Simulation summary

## tetragonal Ag$_6$InSn (P4/mmm)
PBEsol results
density of states within about 0.4 eV of the Fermi level: 0.309 states/eV per atom

## NiAl7 (C2/m), neutral C interstitial, 32-atom cell
PBEsol results
density of states within about 0.4 eV of the Fermi level: 0.354 states/eV per atom

## monoclinic ordered Zr$_{0.5}$Ti$_{0.5}$Cu (Cm), substitutional Li impurity at the Cu site ($\mathrm{Li_{Cu}}$) (site 1 of 3), 1 in 12
PBEsol results
density of states within about 0.4 eV of the Fermi level: 1.077 states/eV per atom

## Pt2Pd2Al3Zn (Fmm2)
PBEsol results
density of states within about 0.4 eV of the Fermi level: 0.364 states/eV per atom
energy of mixing from PtPdZn2 and PtPdAl2 in the Pmmm structure: -8.009 meV/atom

## NaFeAs (P4/nmm), W substituting for Na, 1 in 8
TPSS results
density of states within about 0.4 eV of the Fermi level: 0.692 states/eV per atom
net spin moment of the cell: 0.005 μB
largest spin moment on one atom: 2.051 μB

## hexagonal Ba$_2$Bi$_2$Mn$_2$O (P6$_3$/mmc)
RPBE results
remark: not the ground state
density of states within about 0.4 eV of the Fermi level: 0.306 states/eV per atom
spin polarisation near the Fermi level: -27.66 %
largest spin moment on one atom: 4.522 μB

## MgCu2-type HfMo$_2$, neutral Mo-on-Hf antisite ($\mathrm{Mo_{Hf}}$), 24-atom cell
PBEsol results
density of states within about 0.4 eV of the Fermi level: 0.665 states/eV per atom

## trigonal ordered W$_{0.5}$Mo$_{0.5}$N (P3m1)
r2SCAN results
density of states within about 0.4 eV of the Fermi level: 0.377 states/eV per atom

## rhombohedral CdSnTe$_3$ (R3m)
PBE results
density of states within about 0.4 eV of the Fermi level: 0.628 states/eV per atom

## trigonal PtS$_4$Ti (P$\bar{3}$m1), neutral Pt vacancy ($\mathrm{V_{Pt}}$), 24-atom cell
SCAN results
density of states within about 0.4 eV of the Fermi level: 0.346 states/eV per atom

## monoclinic Al$_5$Ni (P2/m), neutral Ni-on-Al antisite ($\mathrm{Ni_{Al}}$) (next to 10 Al and 2 Ni), 36-atom cell
WC results
density of states within about 0.4 eV of the Fermi level: 0.375 states/eV per atom

## trigonal AlGa$_2$PSb$_2$ (P3m1), substitutional Se impurity at the Sb site ($\mathrm{Se_{Sb}}$) (next to 1 Al and 3 Ga), 1 in 8
PBEsol results
density of states within about 0.4 eV of the Fermi level: 0.177 states/eV per atom

## rhombohedral antimony (R$\bar{3}$m), substitutional Te atom ($\mathrm{Te_{Sb}}$), 1 in 32
PBEsol results
density of states within about 0.4 eV of the Fermi level: 0.300 states/eV per atom

## NaLiPt4 (F-43m)
PBEsol results
remark: doubtful
density of states within about 0.4 eV of the Fermi level: 0.385 states/eV per atom

## orthorhombic C$_4$HfNb$_2$Ta (Cmmm)
PBEsol results
density of states within about 0.4 eV of the Fermi level: 0.318 states/eV per atom

## monoclinic C$_3$Ge$_2$Si$_5$ (Cm), substitutional B impurity at the C site ($\mathrm{B_{C}}$) (site 2 of 3), 11.1% B
PBEsol results
remark: doubtful
density of states within about 0.4 eV of the Fermi level: 0.129 states/eV per atom